gaseous SiCl2(NEt2), name: dichloro(diethylamido)silicon
functional: binary-encounter-Bethe (BEB) theory on G0W0 levels//ωB97X-D3(BJ)
remark: not checked against measurements
σ_ion (total, electron impact, 8 eV): 0.00298 Å²
σ_ion (total, electron impact, 10 eV): 0.308 Å²
σ_ion (total, electron impact, 12 eV): 0.857 Å²
σ_ion (total, electron impact, 15 eV): 3.34 Å²
σ_ion (total, electron impact, 20 eV): 8.88 Å²
σ_ion (total, electron impact, 30 eV): 16.7 Å²

ordered GeSe₀.₂₅S₀.₇₅ in P1̄, triclinic, interstitial Ni, chemically ordered alloy, elemental reservoirs (Δμ_i = 0 for all species)
functional: hybrid DFT (HSE06)
remark: a lower state may be missing; a hybrid suits this metal reservoir poorly; not checked against measurements
defect formation energy with E_F halfway between the VBM and CBM: 0.55 eV
equilibrium charge state for a mid-gap Fermi level: 1 e
ΔE_f(q = +2) with the Fermi energy at the VBM: -0.66 eV
ΔE_f(q = +1) with the Fermi energy at the VBM: -0.27 eV
ΔE_f(q = 0) with the Fermi energy at the VBM: 0.65 eV
ΔE_f(q = -2) with the Fermi energy at the VBM: 3.47 eV